Formula  Symmetry  System  Functional  Remark  Formation energy [eV]
tetragonal HfZr3CN3  P4mm  neutral zirconium-site vacancy (next to 4 C and 2 N), 32-atom supercell, elemental reference states  rev-vdW-DF2  doubtful: it includes the strain energy of another functional's geometry  5.8
tetragonal RuCo2Cu  P4/mmm  neutral cobalt on the ruthenium site, 32-atom supercell, elemental reference states  BEEF-vdW  doubtful: it includes the strain energy of another functional's geometry  -0.6
triclinic Ca3Au8Sn3  P-1  neutral gold-site vacancy (10-fold site), 28-atom supercell, elemental reference states  vdW-DF2  doubtful: it includes the strain energy of another functional's geometry  -0.2
NaRa2O6At  Fm-3m  neutral Cu interstitial, 30-atom cell, from the pure elements  r²SCAN  -  2.8
tetragonal ZrIr2In  P4/mmm  neutral iridium on the indium site, 32-atom supercell, elemental reference states  r²SCAN  -  -0.9
Hf3Co2Ni4Si6  C2/m  neutral Si vacancy (site 1 of 3), 45-atom cell, from the pure elements  r2SCAN+rVV10  doubtful: it includes the strain energy of another functional's geometry  3.2
hexagonal Hf3Rh3Ni2B  P-62m  neutral nickel-site vacancy, 27-atom supercell, elemental reference states  r2SCAN+rVV10  -  1.7
Hf5ZrTi2N4  P1  neutral Hf-on-Ti antisite, 36-atom cell, from the pure elements  HSE06  doubtful: it includes the strain energy of another functional's geometry  0.2
V2Cr3  I4/mmm  neutral Cr vacancy (14-fold site), 25-atom cell, V-rich  MACE-MPA-0 (machine-learned potential)  -  3.2
orthorhombic Pd2NiSe4  Imma  neutral nickel on the selenium site (next to 2 Ni and 2 Pd), 28-atom supercell, elemental reference states  r2SCAN+rVV10  -  2.4
PtSeTe  P3m1  neutral Se vacancy (site 2 of 4), 36-atom cell, from the pure elements  PET-OMat-S (machine-learned potential)  doubtful: it includes the strain energy of another functional's geometry  1.6
rhombohedral CoPdSi4  R-3m  neutral silicon on the cobalt site, 24-atom supercell, elemental reference states  OFR2  doubtful: it includes the strain energy of another functional's geometry  3.7